Calculated properties

crystal	system	theory	mean Ti-N bond length between it and the substrate before the kick [angstrom]	Ti–H bond length to the surface before the recoil [angstrom]	Ti-H interatomic distance within the group, before the kick [angstrom]	summed Bader atomic charges of the moiety before the momentum kick [e]	Bader charge on the kicked Ti atom before the kick [e]	avg. Bader charge (bonded H neighbors, pre-kick) [e]
initially clean TiN(100) with 8.4 H atoms added per nm²	recoil ejection of TiH from the surface, outward-normal kick to the whole TiH group, 4 Ti-N and 1 Ti-H bonds to the surface, Ti 2.78 Å below the highest atom, 0.71 nm² cell, 0 K	DFT (r2SCAN)	2.10	2.26	1.79	1.20	1.75	-0.72